Calculated properties

formula  symmetry  method  elastic stiffness C46 [GPa]
In3AsSe3  Cm  r²SCAN+rVV10  4.5